{"compound": "La2S2Se", "space_group": "R-3m", "method": "r2SCAN+D3(BJ)", "ΔEf [eV per atom]": -2.37}
{"compound": "Ga₅CoZr", "space_group": "P4/mmm, #123", "system": "on the lattice of LuCoGa5", "method": "GGA-PBEsol", "DOS within ~0.2 eV of EF [states/eV per atom]": 0.394}